Calculated properties

Compound, Space group, Functional, Remark, Result
TaNaOCl4, "C2, no. 5", rVV10, doubtful, orientationally averaged effective hole mass (harmonic average) 1.933 m0
Cd5PbS6, "R3, no. 146", HSE06, -, calculated lowest direct bandgap 2.439 eV